First-principles data

We ran r2SCAN+rVV10 on the reaction O-H* + SiH2(NEt2)2 → O-SiH2(NEt2)* + HNEt2 (first ligand exchange) on hydroxylated bixbyite In2O3(111), with 3.4 bridging OH per nm² (1.78 nm² cell) and found that its new Si-O bond length in the product is 1.58 Å.